PBEsol run on Fe [Im-3m] finished: atomic magnetic moment of Fe = 2.10 μB